DFT results

crystal	symmetry	case	theory	remark	V/N [Å³/atom]
Cd2SeTe	Pmn21, no. 31	-	r2SCAN meta-GGA	-	31.9
Te2O2SeS	Pm	-2% biaxial strain in the (001) plane	rev-vdW-DF2	doubtful: it relaxed to a cell whose proportions differ from the given one's by over 8%	18.7